At the MACE-MPA-0+D3(BJ) (machine-learned potential) level, InSbSe₃ [#36] (ε = +3% along [100], all other strain components zero) shows an energy relative to the unstrained cell of 5.708 meV/atom and a uniaxial stress, positive in tension of 2.212 GPa.

At the PET-OMAD-S (machine-learned potential) level, wurtzite CdS [#186] (ε = +2% along [11-20], all other strain components zero) shows an energy relative to the unstrained cell of 2.568 meV/atom and a uniaxial stress, positive in tension of 1.643 GPa.

At the MACE-MPA-0 (machine-learned potential) level, CaF2-type NiSi₂ ((110) biaxial strain, ε∥ = +2.25%, ε⊥ = 0) shows an energy relative to the unstrained cell of 13.58 meV/atom and a mean in-plane stress, positive in tension of 6.691 GPa.

At the DFT (PBEsol) level, K2ZnGeCl6 [R3] (+3% biaxial strain in the (10-10) plane, other dimensions held) shows an energy relative to the unstrained cell of 2.342 meV/atom and a mean in-plane stress, positive in tension of 0.401 GPa.

According to DFT (r2SCAN), Cu2ZnSnS4 [I-4] (+1.2% biaxial strain in the (001) plane) has an energy relative to the unstrained cell of 1.527 meV/atom and a mean in-plane stress, positive in tension of 1.012 GPa.

At the SevenNet-l3i5 (machine-learned potential) level, ScTlSnBr₆ [#149] (ε_[1-100] = -1.5%, uniaxial) shows an energy relative to the unstrained cell of 0.215 meV/atom and a uniaxial stress, positive in tension of -0.114 GPa.

According to r²SCAN+rVV10, HfTiS4 [P-3m1] (+3.6% biaxial strain in the (0001) plane, other dimensions held) has an energy relative to the unstrained cell of 28.11 meV/atom and a mean in-plane stress, positive in tension of 5.736 GPa.

At the DFT (r2SCAN) level, Hg₄ZnSe₂Te₃ [#160] (-1% biaxial strain parallel to (11-20)) shows an energy relative to the unstrained cell of 1.300 meV/atom and a mean in-plane stress, positive in tension of -0.682 GPa.

At the DFT (PBEsol) level, In₅NP₃As [#44] (ε = -3% along [100], all other strain components zero) shows an energy relative to the unstrained cell of 8.613 meV/atom and a uniaxial stress, positive in tension of -4.008 GPa.

According to TPSS, SiGe [#164] (+0.75% biaxial strain parallel to (0001)) has an energy relative to the unstrained cell of -1.811 meV/atom and a mean in-plane stress, positive in tension of 1.539 GPa.

At the PET-OMAD-S (machine-learned potential) level, SrZrPd₂ [#123] (-1% biaxial strain parallel to (001)) shows an energy relative to the unstrained cell of 2.039 meV/atom and a mean in-plane stress, positive in tension of -1.531 GPa.

At the DFT (r2SCAN) level, MgZn₄S₃Te₂ [#44] (ε_[100] = +1%, uniaxial) shows an energy relative to the unstrained cell of 0.561 meV/atom and a uniaxial stress, positive in tension of 0.752 GPa.

According to DFT (LDA), Al4CO4 [Cmc21] (+0.5% biaxial strain in the (001) plane) has an energy relative to the unstrained cell of 0.469 meV/atom and a mean in-plane stress, positive in tension of 1.226 GPa.

At the DFT (PBEsol) level, Cs₂CoS₂F [#164] (ε_[0001] = +2.25%, uniaxial) shows an energy relative to the unstrained cell of 2.946 meV/atom and a uniaxial stress, positive in tension of 1.996 GPa.

At the MS-B86bl level, AgAlSiSe₄ [#82] (ε_[001] = +2%, uniaxial) shows an energy relative to the unstrained cell of 0.862 meV/atom and a uniaxial stress, positive in tension of 0.579 GPa.

According to DFT (LDA), CdI2-type SiS₂ (applied [11-20]–[0001] shear of +1.2%) has an energy relative to the unstrained cell of 0.106 meV/atom and a shear stress of 0.138 GPa.